DFT results

amorphous In-Ga-Zn oxide (In:Ga:Zn = 5:1:3), In atom (with a share of the trapped electrons; neighbours O at 2.09, 2.09, 2.29 and 2.30 Å; nearest metal In at 2.84 Å; 2.01 Å from the defect) at an O vacancy holding one H (charge -1; as H on metal; the missing O was bonded to 2 In and 2 Zn; nearest metals In at 1.6 Å, In at 2.0 Å, Zn at 2.1 Å, Zn at 3.2 Å and Zn at 3.5 Å); DFT (r2SCAN) (remark: such values missed their lab check, which had only other elements; a learned potential made the glass; metals trap two of the electrons, and in HSE06 such forms are almost never as stable as charge +1); ¹¹⁵In C_Q: -312 MHz; EFG tensor asymmetry: 0.48
cubic Ge (Fd-3m), interstitial oxygen atom at a pure-edge Lomer dislocation, Burgers vector 1/2⟨110⟩, line along ⟨110⟩, glide plane (001), core structure: 5/7 ring, one defect per 16.1 Å of line; HSE06 on r²SCAN geometries (remark: the same calculation in r2SCAN missed its lab check in Si; an electronic state is unsure; the crystal between the cell's cores is strongly sheared); Eb to the dislocation (Eb > 0 attractive), EF − E_VBM = 0.05 eV: 1.31 eV; Eb to the dislocation (Eb > 0 attractive), EF − E_VBM = 0.14 eV: 1.31 eV
the reaction Ni(tmeda)Cl2* → NiCl2* + tmeda* on Ni/Si-terminated NiSi(111) precovered with 3.9 I per nm², 1.54 nm² cell, tmeda: tetramethylethylenediamine; RPBE//rev-vdW-DF2 (remark: the path may rise further; any barrier to entering the layer is left out; only an estimate, as no saddle converged; may be bound too weakly, as this method favours another spin); transition-state energy relative to the gas-phase reactant: 1.19 eV
4H-SiC (P6_3mc), Va_{Si}–H_{i} center, minimum-energy configuration at every charge state; hybrid DFT (HSE06) (remark: not checked against measurements); formation energy relative to the unstrained crystal at -1.5% hydrostatic volume strain, defect charge 0: 82 meV; formation energy relative to the unstrained crystal at +1.5% hydrostatic volume strain, defect charge 0: -92 meV; ΔE_form (-2% biaxial strain, (001) plane, q = 0): 85 meV; ΔE_form (+2% biaxial strain, (001) plane, q = 0): -249 meV; strain-induced shift in formation energy for the lowest-energy defect orientation, uniaxial stress along [100], -1% strain, q = 0: 16 meV; strain-induced shift in formation energy for the lowest-energy defect orientation, uniaxial stress along [100], +1% strain, q = 0: -57 meV
bare bixbyite In2O3(111), etch step *OH + *OH → *O + H2O(g) (H2O forming from OH and a neighbouring OH; once the site has reacted with 2 HCl), 1.78 nm² cell; r²SCAN+rVV10 (remark: not checked against measurements; the initial surface may have a lower form); reaction energy (products separated): 2.86 eV
amorphous Ga-Zn oxide (Ga:Zn = 5:1), 14 O atoms (those within 4 Å of the defect) at an O vacancy (charge +2; the missing O was bonded to 3 Ga; nearest metals Ga at 2.3 Å, Ga at 2.3 Å, Ga at 2.9 Å, Ga at 3.0 Å and Zn at 3.3 Å); DFT (r2SCAN) (remark: not checked against measurements; a learned potential made the glass; includes a lasting rearrangement of the glass; without the cell's charged background, about 0.2 eV higher per unit of positive charge); site-averaged initial-state O 1s CLBE shift relative to the same sites without the defect: 0.22 eV
cubic Sc2O3 (Ia-3), vanadium at the Sc position, 24d Wyckoff site with 6 oxygen neighbors, average site–O distance 2.12 Å; DFT (r2SCAN); Bader charge on V for defect charge state q = +2: 2.37 e; Bader charge on V for defect charge state q = +1: 2.19 e; Bader charge on V for defect charge state q = 0: 1.93 e; Bader charge on V for defect charge state q = -1: 1.56 e
MeCpH adsorbed on Hf/N-terminated HfN(100), MeCpH: 1-methylcyclopentadiene; optB88-vdW//rev-vdW-DF2 (remark: the same calculation in rev-vdW-DF2 missed its lab check on binding energies); adsorption free energy in the harmonic approximation at 200 °C and 10 Pa: -0.52 eV; adsorption free energy in the harmonic approximation at 300 °C and 10 Pa: -0.23 eV; adsorption free energy in the harmonic approximation at 400 °C and 10 Pa: 0.05 eV
dissociation of adsorbed Al(CH3)3 into adsorbed Al(CH3)2 and CH3 on the Al/Rh-terminated RhAl(110) surface bearing 3.0 PF3 per nm², in-plane cell area 1.01 nm²; optB88-vdW//rev-vdW-DF2 (remark: the same calculation in rev-vdW-DF2 missed its lab check on clean surfaces' barriers; a bond is so stretched that an adsorbate may be little more than its pieces; an adsorbed state may be short-lived); reaction barrier measured from the adsorbed reactant: 0.07 eV
Ag (Fm-3m), dissolved Cu; optB86b-vdW on r²SCAN geometries (remark: the same calculation in r2SCAN missed its lab check on differences between solutes); activation energy for vacancy-mediated diffusion at equilibrium, referenced to the most stable site: 1.57 eV
monoclinic HfO2(001) slab supported on non-crystalline SiO2, Si atom (bonded to 1 F at 1.57 Å and 3 O at 1.61 to 1.67 Å; bonded to the added F; 1.4 Å into the amorphous SiO2 from the interface) at an O vacancy with added 2 F (charge 0; 0.1 Å into the amorphous SiO2 from the interface) in a stack; PBEsol ΔSCF on HSE06 geometries (remark: atoms' shifts narrowly missed their lab check; one small model of the interface; atoms move off their sites; the frozen core made Si's shifts 12% too large in test molecules); EB − ⟨EB⟩ for Si 2p (average taken inside the amorphous SiO2 without the defect): 0.25 eV; Si 2p ΔBE (initial-state part, ref. mean BE inside a-SiO2 without the defect): 0.51 eV; final-state relaxation component of the silicon 2p photoemission shift from the average line inside the amorphous SiO2 before the defect is introduced: -0.26 eV
β-Ga2O3, Li_{Ga}–Va_{O} center, 4 O around the Ga site (mean 1.84 Å) and 3 Ga around the O site (mean 1.91 Å), M = 1 μ_B for charge +1, 0 μ_B for charge 0; DFT (r2SCAN) (remark: such energies were too low in their lab check); vertical photoluminescence energy for electron capture at charge +1: 1.64 eV
C on Si's site with added H near the interface of SiO2 on Si(001) (model 3), 3.6 Å into the Si from interface 1; DFT (r2SCAN) (remark: one site in one model; not checked against measurements); hydrogen binding energy (positive when bound, relative to the free atom) for a charge-conserving reaction at q = 0: 2.13 eV; E_bind (isolated H atom reference, EF = E_VBM(Si), > 0 if bound): 2.13 eV; E_bind (isolated H atom reference, EF = EV + Eg/2 of Si, > 0 if bound): 2.13 eV; binding energy referenced to a single H atom in vacuum (n-type limit with EF at the Si CBM, positive for exothermic binding): 2.28 eV
Pd atom adsorbed on the surface of a freestanding 1T-PtS2 monolayer; dielectric-dependent range-separated hybrid r²SCAN (remark: such values missed their lab check); (+/0) level relative to the valence band maximum: 0.92 eV; (+/0) level's depth below the conduction band minimum: 2.24 eV; ε(+1/0) vs. vacuum: -6.34 eV; (0/-) level relative to the valence band maximum: 2.75 eV; (0/-) level's depth below the conduction band minimum: 0.41 eV; ε(0/-1) vs. vacuum: -4.51 eV
amorphous 2:1:3 indium-gallium-zinc oxide, Zn atom (bonded to 4 O; 3.68 Å from the defect) at an O vacancy (charge +2; the missing O was bonded to 2 Ga and 2 Zn; nearest metals Ga at 2.1 Å, Zn at 2.2 Å, Zn at 2.4 Å, Ga at 2.4 Å and Zn at 3.2 Å); DFT (r2SCAN) (remark: not checked against measurements; a learned potential made the glass; without the cell's charged background, about 0.2 eV higher per unit of positive charge; with the core hole its sign may differ); initial-state chemical shift of the Zn 1s binding energy from its mean in the defect-free film: -0.07 eV; initial-state Zn 1s core-level binding energy shift relative to the same atom in the defect-free structure: 0.04 eV
orthorhombic Ni2Si (Pnma), S interstitial migration, ∥ [010] (fastest axis), P_H2S = P_H2 = 1 bar, dilute behavior assumed, formation of compound phases excluded; PBEsol + harmonic transition-state theory on rescaled r²SCAN geometries and vibrations (remark: not checked against measurements; the small cell strains the interstitial, raising its energy; the small cell strains the saddle, raising its energy; an unconverged hop may be higher); base-10 logarithm of the permeability in atoms per meter per second at 100 °C: -41.7; base-10 logarithm of the permeability in atoms per meter per second at 400 °C: -14.6; base-10 logarithm of the permeability in atoms per meter per second at 800 °C: -1.9